DFT results

crystal & space group & functional & result \\
\hline
C1 Ti1 Zr1 & R3m & DFT (r2SCAN) & density 5.401 g cm⁻³; nearest-neighbor distance averaged over all atoms 2.176 angstrom; a-axis lattice constant 6.424 angstrom; c-axis lattice parameter 15.60 angstrom; ⟨d⟩ from the Zr site to its 3 NNs 2.289 angstrom \\
Al2 S1 Se2 & Immm & DFT (r2SCAN) & density 4.078 g cm⁻³; nearest-neighbor distance averaged over all atoms 2.470 angstrom; a-axis lattice constant 3.515 angstrom; lattice constant b 5.190 angstrom; c-axis lattice parameter 10.89 angstrom; ⟨d⟩ from the Al site to its 6 NNs 2.517 angstrom \\